First-principles data

With DD-r²SCAN, we obtain for Si-site Hg in low quartz (O₂Si) (total magnetic moment 1 μB for q = -1 and 0 μB for q = -2, metastable configuration at q = -1) (remark: such values missed their lab check) a lattice relaxation energy in charge state -1, starting from the relaxed structure of charge state -2 of 1.42 eV, a Huang–Rhys factor in charge state -1, starting from the geometry of charge state -2 of 78, a ħω_eff, charge state q = -1, along the -1/-2 configuration coordinate of 14 meV, a lattice relaxation energy in charge state -2, starting from the relaxed structure of charge state -1 of 1.66 eV, a Huang–Rhys factor in charge state -2, starting from the geometry of charge state -1 of 93 and a ħω_eff, charge state q = -2, along the -1/-2 configuration coordinate of 15 meV. Calculations on Co in an interstitial position in baddeleyite-type HfO₂ (total magnetic moment 1 μB for q = +2 and 2 μB for q = +1) with r2SCAN (remark: a lower electronic state was found; such values missed their lab check) yield a lattice relaxation energy in charge state +2, starting from the relaxed structure of charge state +1 of 1.18 eV, a Huang–Rhys factor in charge state +2, starting from the geometry of charge state +1 of 24, a ħω_eff, charge state q = +2, along the +2/+1 configuration coordinate of 44 meV, a lattice relaxation energy in charge state +1, starting from the relaxed structure of charge state +2 of 1.18 eV, a Huang–Rhys factor in charge state +1, starting from the geometry of charge state +2 of 26 and a ħω_eff, charge state q = +1, along the +2/+1 configuration coordinate of 40 meV. With HISS, we obtain for H in an interstitial position neighboring Si-site P in beta-N₄Si₃ (total magnetic moment 1 μB for q = -1 and 0 μB for q = -2) (remark: it has rearranged away from the named sites; one charge is never the lowest (negative U); such values missed their lab check) a lattice relaxation energy in charge state -1, starting from the relaxed structure of charge state -2 of 1.39 eV, a Huang–Rhys factor in charge state -1, starting from the geometry of charge state -2 of 27, a ħω_eff, charge state q = -1, along the -1/-2 configuration coordinate of 47 meV, a lattice relaxation energy in charge state -2, starting from the relaxed structure of charge state -1 of 1.26 eV, a Huang–Rhys factor in charge state -2, starting from the geometry of charge state -1 of 21 and a ħω_eff, charge state q = -2, along the -1/-2 configuration coordinate of 54 meV. Calculations on interstitial Os in diamond cubic Si in Fd-3m (net spin 1 μB at charge +1 and 2 μB at charge 0) with DD-r²SCAN (remark: such values missed their lab check) yield a lattice relaxation energy in charge state +1, starting from the relaxed structure of charge state 0 of 0.02 eV, a Huang–Rhys factor in charge state +1, starting from the geometry of charge state 0 of 0.93, a ħω_eff, charge state q = +1, along the +1/0 configuration coordinate of 23 meV, a lattice relaxation energy in charge state 0, starting from the relaxed structure of charge state +1 of 0.02 eV, a Huang–Rhys factor in charge state 0, starting from the geometry of charge state +1 of 0.93 and a ħω_eff, charge state q = 0, along the +1/0 configuration coordinate of 23 meV.